ZrCp2Cl adsorbed on Al-terminated D023-ZrAl3(110) | rev-vdW-DF2 (remark: some starts fell apart, so it may be short-lived) | shortest bond from adsorbate Zr to surface Al: 2.94 Å | shortest bond from adsorbate Cl to surface Al: 2.47 Å | longest Zr-C bond length within the adsorbate: 2.52 Å | longest C-C bond length within the adsorbate: 1.43 Å | Zr-Cl bond length within the adsorbate: 2.53 Å